Calculated properties

PBEsol on HSE06 geometries gives the Ga-Au pair (Ga_Si–Au_Si) in diamond cubic Si (Fd-3m) (charge 0, spin 1, about C3v symmetry, nucleus: Au with 3 Si at 2.42 Å and 1 Ga at 2.66 Å, part of the defect and with the most spin) (remark: the ground state is unsure) a Voronoi atomic spin population ρ of 0.279 electrons.